Calculated properties

Q: What does r2SCAN give for MoCo3Ni4 (100) [I4/mmm] (film thickness 3.5 Å)?
A: The computed E_gap is 0.0 eV.

Q: What does TM give for YPd3Au4 (100) [Immm] (film thickness 9.9 Å)?
A: The electron work function is 4.5 eV.

Q: What does HSE12s give for Cu2GeTe3 [Imm2]?
A: The mean density of states in a window of roughly ±0.2 eV centred on E_F is 0.072 states/eV per atom.

Task: estimate the PBEsol result for In3Ga2AsSb4 [Cm] (remark: without LO-TO splitting).
Answer: top zone-centre optical mode 235 1/cm

Q: What does r2SCAN give for Pd_{Nb} in ferroelectric LN [R3c] (1 out of 8)?
A: The length of lattice vector a is 5.120 Å, the c-axis length is 13.80 Å, the ⟨d_NN⟩ (dopant site, 6-fold coordination) is 1.989 Å and the relative change in volume per atom is -1.057 %.

Task: estimate the r2SCAN+rVV10 result for V_{S}⁰ (site 1 of 4) in Ti2WMoS8 [Imm2] (24-atom cell, μ_i = μ_i(pure element)) (remark: doubtful: it includes the strain energy of another functional's geometry).
Answer: defect formation energy 3.7 eV

Q: What does optB88-vdW give for a neutral Te vacancy in Ba2AgCuTe2F2 [P-4m2] (32-atom cell)?
A: The computed maximum bandgap in the neighbourhood of the Fermi energy is 1.144 eV and the computed occupied-unoccupied gap is 1.144 eV.

Task: estimate the r2SCAN+rVV10 result for Se_{Te}⁰ (site 1 of 3) in W3MoSe2Te6 [P-6m2] (36-atom cell, μ_i = μ_i(pure element)).
Answer: defect formation energy -0.8 eV

Task: estimate the PBEsol+D3(BJ) result for Zn_{Ga} (site 3 of 6) in Ga6P5Sb [P3m1] (1 out of 18) (remark: doubtful: it includes the strain energy of another functional's geometry).
Answer: ΔE_sub 0.4 eV

Task: estimate the r2SCAN+SOC result for Ga2AlSb3 (10-10) [P6_3mc] (film thickness 11.2 Å) (remark: doubtful: it includes the strain energy of another functional's geometry).
Answer: surface energy 0.5 J/m²

Task: estimate the HSE06 result for KGaPo2 (101) [I4/mcm] (film thickness 11.0 Å).
Answer: average nearest-neighbor distance 2.904 Å, slab thickness between the outermost nuclei 9.837 Å and minimum distance between any two atoms 2.554 Å

Q: What does HISS give for a 2D form of C2N2H5Cl [Cmc2_1] (3-layer)?
A: The computed E_gap is 5.6 eV.

Q: What does r2SCAN+rVV10 give for the (100) surface of Mg8Pd2Sn3 [Cmmm] (4.3 Å film) (remark: doubtful: it includes the strain energy of another functional's geometry)?
A: The surface energy is 0.7 J/m².

Task: estimate the HSE06 result for a (110) slab of Co4Cu (~12 Å thick ({210} of the parent cubic lattice), outermost Co replaced by Ru).
Answer: electron work function 4.2 eV

Q: What does HSE06 give for Mo5B2P [I4/mcm]?
A: The formation energy per atom is -0.5 eV/atom.

Q: What does LDA give for V_{Sc}⁰ (next to 12 Al, 1 La and 3 Sc) in LaSc3Al8 [P3m1] (36-atom simulation cell)?
A: The mean density of states in a window of roughly ±0.4 eV centred on E_F is 0.590 states/eV per atom.

Q: What does HISS give for a (10-10) slab of Hf6Sn2Ge (thickness t ≈ 13 Å (ordered-cell indices))?
A: The computed E_gap is 0.0 eV.

Task: estimate the r2SCAN result for Mg2HfGeO6 [R3].
Answer: effective mass of electrons 0.50 m_e

Q: What does r2SCAN give for YCu3P2 (11-20) [P-3m1] (film thickness 7.9 Å)?
A: The mean density of states in a window of roughly ±0.2 eV centred on E_F is 0.098 states/eV per atom.

Q: What does r2SCAN+rVV10 give for the (100) surface of Hf6C3N2O [C2/m] (20.5 Å film)?
A: The mean density of states in a window of roughly ±0.2 eV centred on E_F is 0.242 states/eV per atom.

Q: What does rVV10 give for Al_{In} (3-fold site) in In3Se4 [R-3m] (1 out of 12)?
A: The mean density of states in a window of roughly ±0.4 eV centred on E_F is 0.201 states/eV per atom.

Task: estimate the HSE06 result for In5AlAs6 [R3].
Answer: length of lattice vector a 7.367 Å, c-axis length 20.97 Å, density 5.312 g/cc, average nearest-neighbor distance 2.562 Å and average distance from As to its 4 nearest neighbors 2.612 Å

Q: What does PBEsol give for V_{In}⁰ in La2ZnIn [P4/mmm] (32-atom simulation cell)?
A: The mean density of states in a window of roughly ±0.4 eV centred on E_F is 0.929 states/eV per atom.

Task: estimate the r2SCAN+SOC result for Cd_{Ga} in ZrNbGa [I4/mmm] (1 out of 10).
Answer: mean density of states in a window of roughly ±0.4 eV centred on E_F 0.763 states/eV per atom

Task: estimate the PBEsol result for Sc2Cr2CSi2 (010) [C2/m] (film thickness 8.6 Å).
Answer: surface energy 2.5 J/m²

Q: What does r2SCAN+rVV10 give for Si_{Al} in aluminium telluride [I4_1md] (1 out of 12)?
A: The computed occupied-unoccupied gap is 0.000 eV.

Task: estimate the HSE12s result for MnAg3S4 (100) [I-42m] (film thickness 11.2 Å).
Answer: highest spin magnetic moment among all atomic sites 3.760 Bohr magnetons

Task: estimate the HISS result for Ga substituting for Zn (next to 4 Ir and 6 Zn) in SrIr5Zn7 [C2] (1 in 14).
Answer: mean density of states in a window of roughly ±0.4 eV centred on E_F 0.345 states/eV per atom

Q: What does HSE06 give for hcp calcium (0001) (film thickness 19.2 Å) (remark: doubtful: it includes the strain energy of another functional's geometry)?
A: The surface energy is 0.5 J/m².

Task: estimate the r2SCAN result for C_{Se} in 2H-zinc(II) selenide (1 out of 18).
Answer: length of lattice vector a 3.948 Å, c-axis length 6.531 Å, ⟨d_NN⟩ (dopant site, 4-fold coordination) 2.007 Å and relative change in volume per atom -3.152 %

Task: estimate the PET-OMat-S (machine-learned potential) result for Sb substituting for Se (site 8 of 9) in VPt4SSe9 [P3m1] (1 in 27) (remark: doubtful: it includes the strain energy of another functional's geometry).
Answer: ΔE_sub 0.5 eV

Q: What does PBEsol give for Ti5Fe4Rh (110) [P4/mmm] (film thickness 6.2 Å)?
A: The average nearest-neighbor distance is 2.476 Å, the slab thickness between the outermost nuclei is 4.315 Å and the minimum distance between any two atoms is 2.381 Å.